First-principles data

When the band of the Si-O stretch of OH bonded to Si (mixed with the motion of the slab's own bonds; 2 modes per cell) at the reacting site before the step O-HfBr3* + H → O-HfBr2* + HBr (earlier: HfBr4 binds at O-H and loses Br as HBr) on OH-terminated α-cristobalite SiO2(101) with 4.9 single Si-OH groups per nm² (1.6 nm² cell) is calculated with rev-vdW-DF2 (remark: not checked against measurements), the infrared intensity (per cell, field normal to the surface) is 22 km/mol.